First-principles data

We ran r2SCAN+rVV10 on the reaction F* + SiMe3* → SiMe3F (ligand's removal by a reducing agent's fragment; following SiMe3F → SiMe3* + F*; the grafted Si is bonded to three W of the surface) on bare W(110) (1.13 nm² cell) and found that its TS bond length of the longer of the two C–W bonds that are cleaved is 4.23 Å and its lower bound on the imaginary frequency of the transition state is 146 cm⁻¹.